DFT results

TaRuSb (F-43m)
functional: r2SCAN
magnetization M: 0.00 Bohr magnetons per atom

Hf2V3Si (P6_3/mmc, no. 194)
functional: r2SCAN
magnetization M: 0.18 Bohr magnetons per atom